Pd3In (P4/mmm); r²SCAN; phonon-limited resistivity at 300 K along the best direction in r2SCAN: 10.74 μΩ cm; ratio of the highest to the lowest resistivity by direction in r2SCAN: 1.05; phonon-limited resistivity at 77 K by Ziman's formula in r2SCAN: 2.01 μΩ cm; rise of the phonon-limited resistivity with temperature at 300 K in r2SCAN: 0.352 % per K; Drude lifetime of the electrons at 300 K in r2SCAN: 24.2 fs; plasma energy in r2SCAN: 4.27 eV